Crystal, Symmetry, System, Method, Remark, Result
gas-phase reaction MoO2Cl2(AsH3) → MoO2Cl2 + AsH3, -, -, ωB97M(2)//PBE0-D3(BJ), this method missed its lab check, bond dissociation enthalpy at 298 K 12.9 kJ mol⁻¹
H-covered In0.5Ga0.5P(001)-2×2, -, "loss peak (mostly the P-H stretch of PH bonded to Ga, In and P) in the infrared difference spectrum (after less before, reacting groups only, field normal to the surface, 20 cm-1 line width) of the step PH3(g) + H* → PH2* + H2(g) (at a surface P atom; with one H on each dimer), 1.3 nm² surface cell", r²SCAN+rVV10, not checked against measurements; the product may have lower forms, "IR band strength lost per cell, taken as that of one line with the same peak amplitude 1.4 km/mol"
hydroxylated α-cristobalite SiO2(101) with 4.9 single silanols per nm², -, "reaction O-H* + SiMe3(OMe) + MeNH2 → O-SiMe3* + MeOH + MeNH2 (first ligand exchange), 1.63 nm² supercell", HSE06-D3(BJ)//r²SCAN+rVV10, r2SCAN+rVV10 missed its lab check on barriers; the saddle may be that of another motion, "activation barrier relative to the adsorbed state 1.23 eV; transition-state energy relative to the separated reactants -0.49 eV; reverse activation energy from the adsorbed products 1.15 eV; overall barrier height, largest energy difference between any state and a later, higher one, counting desorption 1.34 eV"
gaseous COI2, -, name: diiodooxocarbon, B2GP-PLYP-D3(BJ)//ωB97X-D3(BJ), not checked against measurements, EA_vert 0.92 eV; adiabatic electron affinity (EA_a) 2.39 eV; anion vertical detachment energy 3.54 eV
Ni + Tl system (two neutral atoms in free space), -, "b = 0 trajectory on the lowest electronic state found, as a function of relative translational energy", scalar-relativistic Hartree-Fock, not checked against measurements, minimum internuclear distance at a collision energy of 300 eV 0.899 Å; minimum internuclear distance at a collision energy of 1000 eV 0.665 Å; minimum internuclear distance at a collision energy of 3000 eV 0.4885 Å
interface of fcc Cu(111) with overlying CsCl-type RuAl(110), -, "layers listed bottom to top, 12:5 commensurate supercell, up to 1.9% strain, close-packed directions misaligned by 5° between successive crystals", PBEsol + Landauer transport, the same calculation in r2SCAN missed its lab check on sharp joins of pure metals; an idealized interface; its magnetic state is unsure, "areal resistance 0.980 fΩ m²; electron reflection coefficient R (mean), bottom Cu side incidence 50.2 %; ⟨R⟩ from the top RuAl side 58.6 %; ballistic Landauer conductance per unit area 0.5553 ×10¹⁵ S/m²"
gaseous BEt3, -, name: triethylborane, ωB97M-V//ωB97X-D3(BJ), -, weight of C-centered 2p orbitals in the vertical-ionization hole orbital 63 %; weight of H-centered 1s orbitals in the vertical-ionization hole orbital 17 %; weight of B-centered 2p orbitals in the vertical-ionization hole orbital 16 %; rms radius of the hole orbital for vertical ionization 2.0 Å
indium vacancy with incorporated hydrogen near the interface between amorphous HfO2 and the amorphous In2O3 beneath it, -, "a-In2O3 side of interface 1, d = 3.0 Å", HISS, one site in one model; includes a wider rearrangement of the stack; a broken-symmetry spin state; its depth differs with its charge; the same calculation in HSE06 missed its lab check, thermodynamic transition level ε(+3/0) relative to the valence band maximum of amorphous In2O3 1.47 eV
O interstitial in amorphous In-Ga-Zn-O (In:Ga:Zn = 2:1:2), -, "site hosting a peroxo group at defect charge 0, one O having Zn neighbors at 1.99 and 1.99 Å, its partner Zn at 1.96 Å and In at 2.24 Å", HISS, "a learned potential made the glass; not checked against measurements, and a related check on crystals missed; one site in one model", charge-state transition level (0/2-) under the CBM 0.88 eV; charge-state transition level (0/2-) referenced to the VBM 2.43 eV
Ru(0001) surface with a 1/4 ML p(2×2) oxygen adlayer in hcp hollow sites, -, "Cl atom (in Cl3Ti; bonded to Ti, and to Ru of the surface; one of 2 alike) of the adsorbed product of the step TiCl4 → TiCl3* + Cl*, adsorption density 0.99 nm⁻²", PBEsol ΔSCF on r²SCAN+rVV10 geometries, not checked against measurements; the product may have lower forms, "BE(Cl 2p3/2) + Φ(adsorbate-free surface) − BE(Cl 2p3/2, Cl bonded to Ti in TiCl4 gas) -2.46 eV"
gaseous MoF2, -, name: molybdenum difluoride, ωB97M-V//ωB97X-D3(BJ), not checked against measurements; a ground state's spin is unsure, adiabatic electron affinity (EA_a) 1.29 eV; anion vertical detachment energy 1.89 eV
HfBe2, P6/mmm, -, LAK, not checked against measurements; the lattice has imaginary phonons at 295 K in one or more functionals, Sharvin conductance per unit area through the (0001) plane 0.908 ×10¹⁵ S/m²; Sharvin conductance per unit area through the (10-10) plane 0.760 ×10¹⁵ S/m²; Sharvin conductance per unit area through the (11-20) plane 0.776 ×10¹⁵ S/m²; Sharvin conductance per unit area through the (10-11) plane 0.894 ×10¹⁵ S/m²; orientation-averaged ballistic conductance per unit area 0.843 ×10¹⁵ S/m²
gas-phase reaction Sb(NMe2)3 → Sb(NMe2)2 + NMe2, -, -, a collision-limit estimate on ωB97M-V//PBE0-D3(BJ), not checked against measurements, log10 of an upper bound on the high-pressure rate constant in s⁻¹ at 200 °C -4.9; log10 of an upper bound on the high-pressure rate constant in s⁻¹ at 300 °C -0.6; log10 of an upper bound on the high-pressure rate constant in s⁻¹ at 400 °C 2.5
the reaction Rh(cod)(Cp)* → Rh(cyclo[CH2CH2CHCHCH2CHCHCH])(Cp)* + H* on Rh(111), -, "cod: 1,5-cyclooctadiene", optB88-vdW//rev-vdW-DF2, this method puts whole depositions too far uphill; a bond is so stretched that an adsorbate may be little more than its pieces, "surface reaction energy ΔE, each adsorbate in its own cell -1.47 eV"
gas-phase ligand-exchange reaction WF6 + Zn(C2H5)2 → W(C2H5)F5 + Zn(C2H5)F, -, -, PBE0-D3(BJ)//ωB97X-D3(BJ), not checked against measurements, ΔH_rxn at 298 K 38.3 kJ mol⁻¹
W(110) (clean surface), -, "reaction [Cl]* + Hf(NMe2)4 → NMe2* + [Cl]Hf(NMe2)3 (Hf(NMe2)4 = tetrakis(dimethylamido)hafnium) at a full inhibitor layer of trichloro(propyl)silane (bound by Si(nPr)Cl3 → SiC3H7* + 3 Cl*; 1.3 per nm²), surface cell area 1.48 nm²", optB88-vdW//r²SCAN+rVV10, not checked against measurements, "overall reaction energy, separated reactants to separated products -0.72 eV"